DFT results

ZnTe (space group F-43m), P on Te's site, charge -1; HSE06 (partly with r²SCAN force constants) + T-matrix (remark: not checked against measurements; the defect's scattering is probably a little low; a charged defect's resonance can depend on the cell's size); ν_res, lowest resonant scattering frequency of phonons, sharp or broad, from phase shifts 2.4 THz
cubic SiC (space group #216), substitutional Sn on the Si site at the C core of the Lomer edge dislocation, Burgers vector 1/2⟨110⟩, line along ⟨110⟩, glide plane (001), core structure: 5/7 ring, one defect per 12.3 Å of line; r²SCAN (remark: this method missed its lab check in Si; the crystal between the cell's cores is strongly sheared); defect–dislocation binding energy for q = 0, positive for attraction 1.99 eV
2×1 dimer-reconstructed diamond(100) surface, one H per dimer atom, etch step (*C)2CH2 + H(g) → (*C)CH3 + *C• (H• breaking the C-C back bond; once the site has reacted with 1 H2), 1.01 nm² surface cell; RPBE//r²SCAN+rVV10 (remark: not checked against measurements); adsorption energy before reaction (negative if bound) 0.08 eV; reaction energy from the separated reactants to the product 0.14 eV
CF3C(O)CC(CF3)O adsorbed on the Al/Cu-terminated (101) surface of θ-CuAl2; rev-vdW-DF2; nearest surface Al distance from adsorbate O 1.79 angstrom; nearest surface Al distance from adsorbate C 1.98 angstrom; nearest surface Cu distance from adsorbate C 2.18 angstrom; longest O-C bond length in the adsorbate 1.51 angstrom; max. C-C bond length (adsorbate) 1.52 angstrom; longest C-F bond length in the adsorbate 1.36 angstrom
near-interface oxygen vacancy in a-ZrO2/a-Al2O3, distance from interface 1 into the amorphous Al2O3: 1.9 Å; HSE06 (remark: one site in one model; a metastable level; includes a wider rearrangement of the stack; this method missed its lab check); thermodynamic transition level ε(+1/0) relative to the valence band maximum of amorphous ZrO2 2.98 eV
hydrogen interstitial near the heterointerface of an amorphous Y2O3 film on amorphous SiO2, 5.6 Å into amorphous Y2O3 from interface 2, bonded to 1 O + 1 Y at charge +1 and to 4 Y at charge -2; r²SCAN (remark: one site in one model; a metastable level in HSE06; the H stays a proton, with its electrons on the stack's own atoms; its depth differs with its charge; the same calculation in HSE06 missed its lab check); thermodynamic transition level ε(0/-1) relative to the valence band maximum of amorphous Y2O3 1.01 eV
amorphous ternary oxide containing gallium and zinc in a mole ratio of 1 to 5, O atom (bonded to 4 Zn; 3.23 Å from the defect) at an O vacancy (charge 0; the missing O was bonded to 4 Zn; nearest metals Zn at 1.5 Å, Zn at 1.7 Å, Zn at 2.4 Å, Zn at 2.9 Å and Zn at 3.0 Å); r²SCAN (remark: such values missed their lab check; a learned potential made the glass; includes a lasting rearrangement of the glass); oxygen-17 quadrupolar coupling C_Q -1.89 MHz; EFG asymmetry parameter η 0.55
amorphous ternary oxide containing indium and zinc in a mole ratio of 2 to 1, In atom (with a share of the trapped electrons; neighbours O at 2.12, 2.19, 2.23 and 2.30 Å; nearest metal In at 2.84 Å; 4.78 Å from the defect) at an O vacancy holding one H (charge -1; as H on metal; the missing O was bonded to 4 In; nearest metals In at 2.0 Å, In at 2.2 Å, In at 2.3 Å, In at 2.6 Å and Zn at 3.5 Å); LAK ΔSCF on r²SCAN geometries (remark: not checked against measurements; a learned potential made the glass; it may ionize in a larger cell; metals trap two of the electrons, and in HSE06 such forms are almost never as stable as charge +1; without the cell's charged background, about 0.2 eV higher per unit of positive charge); In 3d core-level binding energy shift relative to the In average in the defect-free film -0.32 eV